Calculated properties

- hexagonal ScMnGe (P-62m, No. 189): PBEsol calculated bandgap 0.00 eV
- tetragonal CaAu4Ag2 (I4/mmm, No. 139): PBEsol calculated bandgap 0.00 eV
- monoclinic AgCuO2 (P21/c, No. 14): r²SCAN+D4+SOC (remark: doubtful: the gap is so narrow that the bands may be crossed or inverted) calculated bandgap 0.05 eV
- (101)-oriented tetragonal CdTe surface (P42/mnm, No. 136), 11.9 Å slab: HSE12+SOC calculated bandgap 2.23 eV [expt.: bulk CdTe (phase not stated): band gap = 1.5 eV (unstressed)]